Computed values

crystal & symmetry & case & method & remark & result \\
\hline
Hf$_{4}$SnGeSi$_{2}$O$_{16}$ & P$\bar{4}$m2, tetragonal & - & DFT (PBE) & doubtful: it includes the strain energy of another functional's geometry & mixing enthalpy with respect to I$\bar{4}$m2 Hf$_{2}$SnSiO$_{8}$ and I$\bar{4}$m2 Hf$_{2}$GeSiO$_{8}$ 2.610 meV per atom \\
InGaPAs & R3m, rhombohedral & (11$\bar{2}$0)-oriented surface, film 8.3 angstroms in thickness & revPBE & - & ionization potential (IP) 5.1 eV \\